DFT results

aqueous-phase hydrolysis of the Si–C linkage in Si(OSiH$_3$)(OH)$_2$-CH$_3$, a cluster mimicking a low-dielectric-constant organosilicate, with the assistance of NH$_3$ (associative attack at 1 molar etchant, with 3 more water molecules included explicitly) was studied in ωB97M-V/C-PCM//B3LYP-D4 (remark: this method missed its lab check), where its free energy of the pre-reaction complex with respect to the isolated reactants at 25 °C equals 27.0 kJ/mol, its first transition-state free energy with respect to infinitely separated reactants (silicon–oxygen bond formation and hydrogen transfer, 25 °C) equals 67.1 kJ/mol, its ΔG of the adduct intermediate with respect to the separate reactants at 25 °C equals 66.3 kJ/mol, its ΔG of TS2 vs. separated reactants (Si–C cleavage + H transfer, 25 °C) equals 156.5 kJ/mol and its relative free energy of the product complex (PC) at 25 °C, with the sum of the isolated reactants set to zero equals -65.8 kJ/mol.

Within r2SCAN-D4/SMD//B3LYP-D4, the Si–N bond-breaking reaction between H$_2$PO$_4$⁻ and a cluster mimicking silicon nitride (Si(NH$_2$)(OH)$_2$-N(SiH$_3$)$_2$) under aqueous conditions (associative attack at 1 molar etchant, with 3 more water molecules included explicitly) (remark: this method missed its lab check) is found to have a free energy of the pre-reaction complex with respect to the isolated reactants at 25 °C of -5.7 kJ/mol, a relative Gibbs energy of TS1 (Si-O formation, 25 °C, separated reactants taken as zero) of 16.4 kJ/mol, a Gibbs energy change from the separated reactants to the first intermediate (adduct) at 25 °C of -21.6 kJ/mol, a relative Gibbs energy of TS2 (hydrogen transfer, 25 °C, separated reactants as zero) of 3.9 kJ/mol, a Gibbs free energy of the second intermediate (adduct) relative to the separated reactants at 25 °C of 8.2 kJ/mol and a G$_{rel}$ of the 3rd TS (Si-N bond-breaking step, T = 25 °C, zero at isolated reactants) of 12.6 kJ/mol.

HF attack on a Si(OH)$_2$F-OSi(OH)$_3$ cluster representing SiO$_2$ with Si–O bond rupture in aqueous medium (associative attack at 1 molar etchant, with 2 more water molecules included explicitly) was studied in r2SCAN-D4/SMD//B3LYP-D4 (remark: this method missed its lab check), where its free energy of the pre-reaction complex with respect to the isolated reactants at 25 °C equals 2.0 kJ/mol, its first transition-state free energy with respect to infinitely separated reactants (silicon–fluorine bond formation and hydrogen transfer, 25 °C) equals 32.3 kJ/mol, its Gibbs energy change from the separated reactants to the first intermediate (adduct) at 25 °C equals 19.2 kJ/mol, its relative Gibbs energy of TS2 (hydrogen transfer, 25 °C, separated reactants as zero) equals 28.7 kJ/mol, its Gibbs free energy of the second intermediate (adduct) relative to the separated reactants at 25 °C equals 27.5 kJ/mol and its G$_{rel}$ of the 3rd TS (Si-O bond-breaking step, T = 25 °C, zero at isolated reactants) equals 32.9 kJ/mol.

Within PBE0-D3(BJ)/SMD//B3LYP-D4, the aqueous cleavage of the Ge-O bond of GeF3-OSi(OH)3 (a cluster model of a silicate of Ge) by OH⁻ (3 further explicit waters, etchant at 1 mol/L, associative path) (remark: this method missed its lab check) is found to have a free energy of the pre-reaction complex with respect to the isolated reactants at 25 °C of -30.0 kJ/mol, a Gibbs energy change from the separated reactants to the first intermediate (adduct) at 25 °C of -62.9 kJ/mol, a Gibbs free energy of the second intermediate (adduct) relative to the separated reactants at 25 °C of -130.4 kJ/mol, a ΔG(TS3, Ge–O formation) vs. separated reactants at 25 °C of -104.1 kJ/mol, a relative free energy ΔG of the adduct INT3 at 25 °C with the separated reactants as reference of -117.7 kJ/mol and a free energy of the adduct INT4 relative to the isolated reactants at 25 °C of -89.8 kJ/mol.

Within LC-ωPBE-D3(BJ)/SMD//B3LYP-D4, Ge-Ge bond cleavage in Ge(GeH$_3$)(OH)F-GeH$_3$ (a cluster model of germanium) by OH⁻ in aqueous solution (associative attack at 1 molar etchant, with 3 more water molecules included explicitly) (remark: this method missed its lab check) is found to have a free energy of the pre-reaction complex with respect to the isolated reactants at 25 °C of 5.7 kJ/mol, a first transition-state free energy with respect to infinitely separated reactants (germanium–oxygen bond formation and hydrogen transfer, 25 °C) of 28.3 kJ/mol, a Gibbs energy change from the separated reactants to the first intermediate (adduct) at 25 °C of -7.5 kJ/mol, a ΔG‡ of TS2 (Ge–Ge scission, 25 °C) measured from the separated reactants of 69.4 kJ/mol, a Gibbs free energy of the second intermediate (bond cleaved, new group on the central atom) relative to the separated reactants at 25 °C of 62.3 kJ/mol and a Gibbs free energy of TS3 (H transfer) relative to the separated reactants at 25 °C of 77.5 kJ/mol.

aqueous-phase Si–H scission of SiH$_2$(OH)-H by the HF$_2$⁻ ion (associative attack at 1 molar etchant, with 3 more water molecules included explicitly) was studied in LC-ωPBE-D3(BJ)/SMD//B3LYP-D4 (remark: this method missed its lab check), where its free energy of the pre-reaction complex with respect to the isolated reactants at 25 °C equals 21.2 kJ/mol, its relative Gibbs energy of TS1 (Si-F formation, 25 °C, separated reactants taken as zero) equals 44.3 kJ/mol, its ΔG of the adduct intermediate with respect to the separate reactants at 25 °C equals 31.1 kJ/mol, its ΔG(TS2, Si–H cleavage + H transfer) vs. separated reactants at 25 °C equals 61.4 kJ/mol and its relative free energy of the product complex (PC) at 25 °C, with the sum of the isolated reactants set to zero equals -81.7 kJ/mol.

the aqueous cleavage of the Si-O bond of Si(CH3)(OH)2-OSiH3 (a cluster model of a low-k organosilicate) by H2O2 (keeping its O-O bond) (associative attack at 1 molar etchant, with 3 more water molecules included explicitly) was studied in ωB97M-V/C-PCM//B3LYP-D4 (remark: this method missed its lab check), where its free energy of the pre-reaction complex with respect to the isolated reactants at 25 °C equals 19.6 kJ/mol, its Gibbs energy change from the separated reactants to the first intermediate (adduct) at 25 °C equals 100.5 kJ/mol, its Gibbs free energy of the second intermediate (adduct) relative to the separated reactants at 25 °C equals 81.6 kJ/mol, its G$_{rel}$ of the 3rd TS (Si-O bond-breaking step, T = 25 °C, zero at isolated reactants) equals 81.3 kJ/mol and its relative free energy of the product complex (PC) at 25 °C, with the sum of the isolated reactants set to zero equals 40.6 kJ/mol.

Within PBE0-D3(BJ)/SMD//B3LYP-D4, Ge–O scission by OH⁻(aq) in the Ge(OH)$_3$-OSiH$_3$ cluster representing the oxide of SiGe (associative attack at 1 molar etchant, with 2 more water molecules included explicitly) (remark: this method missed its lab check) is found to have a free energy of the pre-reaction complex with respect to the isolated reactants at 25 °C of -23.2 kJ/mol, a first transition-state free energy with respect to infinitely separated reactants (germanium–oxygen bond formation and hydrogen transfer, 25 °C) of 15.0 kJ/mol, a ΔG of the adduct intermediate with respect to the separate reactants at 25 °C of -30.6 kJ/mol, a Gibbs free energy of TS2 (Ge–O bond cleavage) relative to the separated reactants at 25 °C of -8.2 kJ/mol and a relative free energy of the product complex (PC) at 25 °C, with the sum of the isolated reactants set to zero of -34.4 kJ/mol.